Simulation summary

the reaction TiF4* + Al* → TiF3* + AlF* on Al-terminated Al3Ti(110)
functional: rev-vdW-DF2
remark: the saddle is only one stage's, and another may be higher; DFT didn't follow the whole path
length of the breaking Ti-F bond in the transition state: 2.90 angstrom
F–Al distance in the transition state, forming bond: 1.71 angstrom
absolute value of the transition-state imaginary frequency, frozen slab: 98 cm-1
net charge on the adsorbate at the saddle point (Bader partitioning): -1.84 e
ZPVE correction to the forward barrier height: -0.01 eV

the reaction Ti(HF)NF3* → TiNF3* + HF* on N/Ti-terminated TiN(100)
functional: rev-vdW-DF2
remark: freeing the products takes more than this barrier; a reactant or product has no intact minimum
length of the breaking Ti-F bond in the transition state: 3.48 angstrom
absolute value of the transition-state imaginary frequency, frozen slab: 44 cm-1
net charge on the adsorbate at the saddle point (Bader partitioning): -1.42 e
ZPVE correction to the forward barrier height: 0.01 eV

elementary step TiF4* + SiI3* → TiF3* + SiFI3* on Si-terminated C54-TiSi2(111)
functional: rev-vdW-DF2
remark: DFT didn't follow the whole path; further bonds break past the saddle
length of the breaking Ti-F bond in the transition state: 2.10 angstrom
F–Si distance in the transition state, forming bond: 2.03 angstrom
absolute value of the transition-state imaginary frequency, frozen slab: 148 cm-1
net charge on the adsorbate at the saddle point (Bader partitioning): -0.65 e
ZPVE correction to the forward barrier height: -0.02 eV

the reaction TiF4* + AlCl3* → AlCl3F* + TiF3* on Al-terminated γ-TiAl(110)
functional: rev-vdW-DF2
length of the breaking Ti-F bond in the transition state: 2.91 angstrom
F–Al distance in the transition state, forming bond: 2.06 angstrom
absolute value of the transition-state imaginary frequency, frozen slab: 79 cm-1
net charge on the adsorbate at the saddle point (Bader partitioning): -3.40 e
ZPVE correction to the forward barrier height: -0.02 eV